Simulation summary

TaNb2VO10 (Pm), pressure: 4 GPa by PBE+U => electron effective mass 1.59 electron masses
HfTiCl8 (P2) by LDA (remark: doubtful) => electron effective mass 4.43 electron masses
B2NP (Pmm2), pressure: 1.5 GPa by rev-vdW-DF2 => electron effective mass 0.89 electron masses
Tl3AsSe2S (Cm) by r2SCAN => electron effective mass 0.37 electron masses
Sr3ZrSn2O9 (Cmmm) by SCAN => electron effective mass 0.33 electron masses
WMo3S8 (P-6m2) by PBE => electron effective mass 0.59 electron masses
19H-SiC (P3m1), +2.4% biaxial strain in the (0001) plane by GFN1-xTB (tight binding) => electron effective mass 0.64 electron masses; vs experiment: unstrained SiC (α, wurtzite, P63mc): electron mass = 0.6 m_e
GaAlN2 (P3m1), -3% biaxial strain parallel to (0001) by PBE => electron effective mass 0.25 electron masses
YScInN3 (P3m1) by PBE => electron effective mass 0.51 electron masses
LiAgF4 (P21/c) by PBEsol (remark: doubtful) => electron effective mass 3.40 electron masses
Cd6TeS2Se3 (C2) by PBEsol => electron effective mass 0.06 electron masses
InGa3Se3S (P3m1) by PBE+D3(BJ) => electron effective mass 0.12 electron masses
BaPbHf2O6 (P4/mmm), (001) in-plane biaxial strain of -3%, no out-of-plane cell relaxation by LDA => electron effective mass 0.75 electron masses
AgAu3S2 (C2/m) by r2SCAN => electron effective mass 0.30 electron masses
dilithium sulfide (Fm-3m), keeping the Li2Se lattice by PBE+D3(BJ) => electron effective mass 0.42 electron masses
PbMg2SeTe2 (Imm2) by PBEsol (remark: doubtful) => electron effective mass 0.52 electron masses
K2TaNbO6 (P4/mmm), shear strain of +1.2% between the [100] and [001] directions by r2SCAN+rVV10 (remark: doubtful) => electron effective mass 0.42 electron masses
LiNbO3-type magnesium metasilicate by LDA => electron effective mass 0.44 electron masses
scandium(III) nitride (P6_3/mmc), shear strain of +3.38% between the [0001] and [1-100] directions by LDA (remark: doubtful: the gap is so narrow that the bands may be inverted) => electron effective mass 0.31 electron masses
marcasite-type iron diphosphide, +1.5% biaxial strain parallel to (001) by LDA (remark: doubtful: the gap is so narrow that the bands may be inverted) => electron effective mass 1.02 electron masses
Y2InGaO6 (P-6m2), +1% strain applied along the [11-20] axis by r2SCAN => electron effective mass 0.41 electron masses
InAl3N4 (C2/m) by PBEsol => electron effective mass 0.26 electron masses
Pb2STe (R-3m) by PBEsol => electron effective mass 0.12 electron masses
SnGe4SiN8 (Pm), -2.4% uniaxial strain along [100], other dimensions held by PBEsol => electron effective mass 0.27 electron masses